monoclinic In4PAs2Sb (space group Cm) by PET-MAD-S 1.6+D3(BJ) (machine-learned potential) => bulk modulus K 56 GPa